compound, space group, method, remark, bulk modulus [GPa]
Mg3ZnSi2, Pn-3m, HISS, -, 62
HfV₄, C2/m, MACE-MPA-0 (machine-learned potential), doubtful: it relaxed to a cell whose proportions differ from the given one's by over 8%, 118
TiV2RuN4, P-3m1, PBEsol, -, 336
Cd₂HgZnS₃Se, Pm, Stillinger-Weber (force field), -, 66
TiNbTaC₃, Imm2, SevenNet-l3i5 (machine-learned potential), -, 299
InAl₂PAs₂, Immm, PET-OMat-S (machine-learned potential), -, 75
HfTi₂GeC₄, P3m1, SevenNet-0 (machine-learned potential), doubtful: it relaxed to a cell whose proportions differ from the given one's by over 8%, 122
Al2CS, P-4m2, PBEsol, -, 118
In₄SSe, C2/m, rVV10, -, 26
CuAu₂Ag₆Sn₃, C2/m, PET-OMAD-S (machine-learned potential), -, 100
Cd2Hg2ZnTe5, R3m, PBEsol, -, 43
MnReAl₁₀, Imm2, HSE06, -, 136
TaSiC₂, R3m, SevenNet-0 (machine-learned potential), -, 196
MgYPd₄, F-43m, r2SCAN, -, 131
FeIrSi₂, P4/mmm, MACE-MPA-0 (machine-learned potential), doubtful: it relaxed to a cell whose proportions differ from the given one's by over 8%, 300
Hg₃S₂Se, Pmn2₁, PBEsol, -, 57
Sc₂In₂AlN₅, R3m, MACE-MPA-0 (machine-learned potential), -, 189
HfNb3Ru2Zn2, I4mm, PET-OMAD-S (machine-learned potential), -, 159
NbNiGe, P4/nmm, PBEsol, -, 205
HfTaB4, P6/mmm, PET-OMAD-S (machine-learned potential), -, 245
ZrGeSiN4, Imma, PBEsol, -, 224
Ta₂MoPd, P4/mmm, PBEsol, -, 231
InTa₃B₈, P6/mmm, PBEsol, -, 173
Ca₃Zn₃BiP₂H₃, R3, PBEsol, -, 56
MgGa₂PbN₄, Pmm2, PBEsol, -, 139
TiNiP, P-6m2, PET-OMat-S (machine-learned potential), -, 170
Ni8SnGe, C2/m, MACE-MPA-0 (machine-learned potential), -, 138
HfZrSn₂S₈, C2/m, PBEsol, -, 39
Ca₃Cu₂Ga, P4/mmm, HSE06, -, 35
NiPdIn₂, P4/mmm, PBEsol, -, 138
LaAgO, P4/nmm, HISS, -, 59
CdMg₃O₄, Cmmm, PBEsol, -, 154